First-principles data

Crystal  Symmetry  Case  Functional  Remark  Result
monoclinic Sn₂GeTe₄  C2/m  -  DFT (PBEsol)  -  lattice constant a 15.85 Å; lattice constant b 4.118 Å; lattice constant c 7.255 Å; density 6.457 g/cm³; mean distance to the nearest neighbour 2.937 Å; β of the conventional cell 117.0 °
NbTaSi  -  film, in (110) orientation,, t_film ≈ 9 Å, surface ∥ parent {112}_tet  mBEEF  -  work function 3.97 eV
orthorhombic Sn₄Mn₄La₃  Immm  -  HSEsol  not the ground state  density of states within about 0.4 eV of the Fermi level 0.480 states/eV per atom; spin polarisation near the Fermi level -59.13 %; largest spin moment on one atom 4.402 μB
rhombohedral Zr₃Y₅N₈  R3̄m  neutral N-site vacancy (next to 4 Y and 2 Zr), 32-atom supercell  hybrid DFT (HSE06)  -  density of states within about 0.4 eV of the Fermi level 0.205 states/eV per atom
monoclinic Ir₂Fe  P2₁/m  neutral Ir-site vacancy (next to 6 Fe and 6 Ir), 24-atom supercell  DFT (PBEsol)  -  mean outward shift of the defect site's first shell of neighbours -0.022 Å; largest shift of a host atom 0.050 Å
PdAuCu3  C2/c  (001) surface, 6.5 Å film  DFT (PBEsol)  -  work function 5.08 eV
(001) cubic NbNa₃Se₄ surface  I4̄3m  11.0 Å thick  AM05  -  computed band gap 1.43 eV
rhombohedral AlGa₇P₂Sb₆  R3m  -  DFT (r2SCAN)  -  lattice constant a 4.230 Å; lattice constant c 82.71 Å